First-principles data

Calculations on Zn2Ga3AlO8 (space group R-3m) with DFT (PBE) yield an electron effective mass m* of 0.27 m₀. Calculations on cubic F6K2MgNi (space group Fm-3m, No. 225) (at 5 GPa) with DFT (PBE) yield a volume per atom of 13 Å³ per atom.